Simulation summary

Calculations on Ag2Au8Al3 (Cmmm) with DFT-r2SCAN yield a reflectivity (450 nm) of 66 %, a reflectivity (550 nm) of 71 %, a reflectivity (633 nm) of 79 % and a reflectivity (650 nm) of 80 %.
Calculations on RbLi₂(BH₄)₃ (P6₂22, #180) with DFT-r2SCAN yield a mh* (ab plane) of 1.5 m₀ and a c-axis hole effective mass of 7.5 m₀.
Calculations on Cs₂ZrSe₃ (Cmcm, #63) with r²SCAN+rVV10 yield a c-axis hole effective mass of 0.22 m₀, a hole effective mass along b of 2.8 m₀ and an a-axis hole effective mass of 24 m₀.
With r²SCAN+rVV10, we obtain for Cs₂Co₂PtSe₄ (Fmmm, #69) a modulus of the cobalt nuclear quadrupole coupling e²Qq/h of 114 MHz, a highest pure quadrupole resonance frequency of cobalt of 24.1 MHz, a Vzz at the Se nucleus of 11.6 ×10²¹ V/m² and an EFG asymmetry parameter η at the Se site of 0.61.
Calculations on Pd₂GeSi (P2₁/m, #11) with DFT-r2SCAN yield an incompressibility of 147 GPa.
Calculations on Sc4Ni2ZnGa (R-3m) with DFT-r2SCAN yield a reflectivity (450 nm) of 50 %, a reflectivity (550 nm) of 37 %, a reflectivity (633 nm) of 34 % and a reflectivity (650 nm) of 34 %.
With r²SCAN+rVV10, we obtain for CsLuMnS₃ (Cmcm, #63) a calculated electronic band gap of 2.14 eV.
Calculations on Mg₂Pd₆B (Fm3̄m, #225) with DFT-r2SCAN yield a Pd 4d contribution to N(EF) in states per eV per Pd atom of 0.13 and a B 2p contribution to N(EF) in states per eV per B atom of 0.23.
Calculations on TlBiCr₂O₈ (P3̄, #147) with DFT-r2SCAN yield an energy separation ΔE to the next valence band of 0.62 eV.
With r²SCAN+rVV10 shifted to the HSE06 gap, we obtain for NaAgNpCl₆ (P3̄1c, #163) a n(0) of 1.85, a high-frequency dielectric constant ε∞ of 3.44, a refractive index at 589 nm of 1.91, a long-wavelength birefringence of 0.008, a birefringence at a wavelength of 589 nm of 0.006 and an Abbe number of 17.
Calculations on ZnRuTeO₆ (P4₂nm, #102) with r²SCAN shifted to the HSE06 gap yield a n(0) of 2.41, a high-frequency dielectric constant ε∞ of 5.82, a refractive index at 589 nm of 2.60, a long-wavelength birefringence of 0.245, a birefringence at a wavelength of 589 nm of 0.336 and an optical absorption edge at 1 μm⁻¹ (direct transitions only) of 2.40 eV.
With r²SCAN+rVV10, we obtain for Tl₂PtBr₄Cl₂ (C2/m, #12) an E_above_hull of 2 meV per atom, a cohesion energy of 2.96 eV per atom, a crystallographic density Dx of 6.55 g/cm3 and an energy of formation including the spin-orbit interaction of -0.766 eV per atom.